[PBEsol] Mn2SSe (space group I41/amd) (remark: not the ground state): calculated bandgap = 0.00 eV
[HSEsol] FeBiTe (space group P21/c): calculated bandgap = 0.70 eV
[HSE06] B2Al5P7 (space group R3m), pressure: 8 GPa: calculated bandgap = 1.56 eV
[HSE06] TaCu2Al (space group P4/mmm): calculated bandgap = 0.00 eV